1. Hf$_{0.5}$Zr$_{0.5}$O$_2$ (polar orthorhombic, No. 29) doped with Y and W on 6.25% and 3.12% of the cation sites respectively, stress-free, single Zr$_{15}$Hf$_{14}$Y$_2$WO$_{64}$ special quasirandom structure, collective polarization reversal through the Pbcm intermediate with oxygen crossing the cation planes: DFT-LDA (remark: not checked against measurements) switching barrier 146.5 meV per formula unit, energy of the reversed state relative to the start, with the dopants left in place 1.2 meV per formula unit, spontaneous polarization (half the charge switched along c) 67.0 μC/cm²
2. wurtzite Al$_{0.67}$Sc$_{0.33}$N co-doped with Zn (4.17% of cation sites) and Hf (4.17% of cation sites), fully relaxed, one Al$_{28}$Sc$_{16}$Hf$_2$Zn$_2$N$_{48}$ SQS, uniform switching through the layered hexagonal (P6_3/mmc) structure: DFT-LDA (remark: not checked against measurements) switching barrier 27.5 meV per formula unit, energy of the reversed state relative to the start, with the dopants left in place 6.7 meV per formula unit, spontaneous polarization (half the charge switched along c) 100.8 μC/cm²
3. HfO$_2$ (polar orthorhombic, No. 29) doped with Al and W on 6.25% and 3.12% of the cation sites respectively, zero stress, one Hf$_{29}$Al$_2$WO$_{64}$ SQS supercell, best unconstrained minimum-energy path found for switching 32 f.u.: HSE06 on r2SCAN+rVV10 geometries (remark: not checked against measurements) switching barrier 29.4 meV per formula unit
4. polar orthorhombic (Pca21) ZrO$_2$ with Ba on 6.25% of the cation sites and compensating vacancies on 3.12% of the O sites, (111)-oriented film at +2% epitaxial strain, biaxial, one Zr$_{30}$Ba$_2$O$_{62}$ special quasirandom structure, uniform switching through the Pbcm phase, oxygen ions passing through the cation planes: DFT-LDA (remark: not checked against measurements; the polar phase is strongly distorted) switching barrier 137.5 meV per formula unit, energy of the reversed state relative to the start, with the dopants left in place 10.5 meV per formula unit, spontaneous polarization (half the charge switched along c) 75.7 μC/cm²
5. wurtzite-type AlN with yttrium substituted on 8.33% of the cation sites, (0001) thin film, +3% epitaxial strain, one Al$_{44}$Y$_4$N$_{48}$ SQS supercell, lowest unconstrained path found for ferroelectric switching of 48 f.u.: r2SCAN+rVV10 (remark: not checked against measurements) switching barrier 62.0 meV per formula unit
6. polar orthorhombic (Pca21) ZrO$_2$ with Ga on 6.25% of the cation sites and compensating vacancies on 1.56% of the O sites, (111) film, -1% biaxial strain, Zr$_{30}$Ga$_2$O$_{63}$ SQS cell, homogeneous polarization switching with polar and spacer layers interchanged: r2SCAN+rVV10 (remark: not checked against measurements; the polar phase is strongly distorted) switching barrier 20.8 meV per formula unit, energy of the reversed state relative to the start, with the dopants left in place 17.1 meV per formula unit, spontaneous polarization (half the charge switched along c) 38.0 μC/cm², spontaneous polarization (normal to the film) 22.5 μC/cm²
7. polar orthorhombic (Pca21) HfO2 with Ti on 12.5% of the cation sites, (001) film at -2% biaxial strain, one quasi-random Hf28Ti4O64 cell, uniform polarization reversal through the tetragonal structure: GGA-PBEsol (remark: not checked against measurements; the tetragonal structure is distorted) switching barrier 90.5 meV per formula unit, energy of the reversed state relative to the start, with the dopants left in place 1.8 meV per formula unit, spontaneous polarization (half the charge switched along c) 63.1 μC/cm²
8. wurtzite-type AlN doped with silicon on 4.17% of the cation sites and carbon on 4.17% of the anion sites, fully relaxed, one Al$_{46}$Si$_2$C$_2$N$_{46}$ SQS, uniform switching through the layered hexagonal (P6_3/mmc) structure: HSE06 on r2SCAN+rVV10 geometries (remark: not checked against measurements) switching barrier 244.9 meV per formula unit
9. wurtzite AlN with Mg on 16.7% of the cation sites and Sn on 16.7% of the cation sites, stress-free, one quasi-random Al32Mg8Sn8N48 cell, lowest unconstrained path found for polarization reversal in 48 formula units: GGA-PBEsol (remark: not checked against measurements) switching barrier 71.0 meV per formula unit
10. HfO$_2$ (polar orthorhombic, No. 29) doped with Al and P on 3.12% and 3.12% of the cation sites respectively, stress-free, single Hf$_{30}$AlPO$_{64}$ special quasirandom structure, collective polarization reversal through the Pbcm intermediate with oxygen crossing the cation planes: DFT-LDA (remark: not checked against measurements; a more distorted form of the stress-free polar phase is lower) switching barrier 158.8 meV per formula unit, energy of the reversed state relative to the start, with the dopants left in place -2.7 meV per formula unit, spontaneous polarization (half the charge switched along c) 75.7 μC/cm²
11. polar orthorhombic (Pca21) Hf$_{0.5}$Zr$_{0.5}$O$_2$ with Sr on 3.12% of the cation sites and compensating vacancies on 1.56% of the O sites, (001) thin film, +3% epitaxial strain, one Zr$_{16}$Hf$_{15}$SrO$_{63}$ SQS supercell, lowest unconstrained path found for ferroelectric switching of 32 f.u.: HSE06 on r2SCAN+rVV10 geometries (remark: not checked against measurements; the path passes a structure below both polar states; its saddle is one of uniform reversal) switching barrier 2.9 meV per formula unit
12. wurtzite AlN co-doped with Ca (8.33% of cation sites) and Hf (8.33% of cation sites), ε = 0% (biaxial), (0001) film, Al$_{40}$Ca$_4$Hf$_4$N$_{48}$ SQS supercell, collective wurtzite-to-wurtzite inversion via the layered-hexagonal geometry: r2SCAN+rVV10 (remark: not checked against measurements) switching barrier 364.3 meV per formula unit, energy of the reversed state relative to the start, with the dopants left in place 16.0 meV per formula unit, spontaneous polarization (half the charge switched along c) 122.7 μC/cm²
13. polar orthorhombic (Pca21) Hf$_{0.5}$Zr$_{0.5}$O$_2$ with La on 3.12% of the cation sites and H on 1.56% of the anion sites, zero stress, one Zr$_{16}$Hf$_{15}$LaO$_{63}$H SQS supercell, best unconstrained minimum-energy path found for switching 32 f.u.: r2SCAN meta-GGA (remark: not checked against measurements) switching barrier 61.6 meV per formula unit
14. polar orthorhombic (Pca21) ZrO$_2$ with Nd on 6.25% of the cation sites and compensating vacancies on 1.56% of the O sites, (001) film, -2% biaxial strain, Zr$_{30}$Nd$_2$O$_{63}$ SQS cell, homogeneous polarization switching with polar and spacer layers interchanged: r2SCAN+rVV10 (remark: not checked against measurements) switching barrier 40.2 meV per formula unit, energy of the reversed state relative to the start, with the dopants left in place 31.6 meV per formula unit, spontaneous polarization (half the charge switched along c) 52.4 μC/cm²
15. wurtzite GaN with In on 8.33% of the cation sites, (0001) film at +1% biaxial strain, one quasi-random Ga44In4N48 cell, lowest unconstrained path found for polarization reversal in 48 formula units: GGA-PBEsol (remark: not checked against measurements) switching barrier 105.6 meV per formula unit
16. wurtzite-type Al$_{0.75}$Sc$_{0.25}$N doped with silicon on 2.08% of the cation sites and carbon on 2.08% of the anion sites, fully relaxed, one Al$_{35}$Sc$_{12}$SiCN$_{47}$ SQS, uniform switching through the layered hexagonal (P6_3/mmc) structure: GGA-PBEsol (remark: not checked against measurements) switching barrier 97.0 meV per formula unit, energy of the reversed state relative to the start, with the dopants left in place 17.2 meV per formula unit, spontaneous polarization (half the charge switched along c) 116.3 μC/cm²